Within r2SCAN, Sc2 Se3 in R-3 is found to have a distance to the next valence band of 0.00 eV. C2H8N4O6Zn in P-1 was studied in r2SCAN+rVV10, where its distance to the next valence band equals 0.02 eV. CsGeICl2 in Cm was studied in r2SCAN+rVV10, where its distance to the next valence band equals 1.93 eV. Within r2SCAN+rVV10, C16H11Cl2NO4 in P-1 is found to have a distance to the next valence band of 0.18 eV.